According to r²SCAN, rhombohedral Ti2V2C3 [R3m] (3 GPa) has a volume of 10 Å³ per atom.
According to SevenNet-0 (machine-learned potential), tetragonal LaNi2Sb2 [I4/mmm] has a volume of 21 Å³ per atom.